Computed values

CsZnAs (C2/m), (010) surface, 10.4 Å film by r²SCAN → calculated band gap 1.4 eV
tetragonal Ti4VGa5 (P4/mmm) by r²SCAN → density of states within about 0.2 eV of the Fermi level 0.614 states/eV per atom
tetragonal VGeO4 (I-4), neutral germanium self-interstitial, 30-atom supercell by r²SCAN → net spin moment of the cell 7 μB, largest spin moment on one atom 1.503 μB
orthorhombic Zr2S (Cmcm) by r²SCAN → volume 20 Å³ per atom